DFT results

- Rb2PuZrTe4 (#10): r2SCAN+rVV10 per-atom electron population of the occupied Rb(4p) states 6.0, mean energy of the filled rubidium 4p states measured from the Fermi level -12.51 eV, per-atom electron population of the occupied Pu(6d) states 2.1, per-atom electron population of the occupied Pu(5f) states 5.5, mean energy of the filled plutonium 5f states measured from the Fermi level -0.95 eV, per-atom electron population of the occupied Zr(4d) states 2.8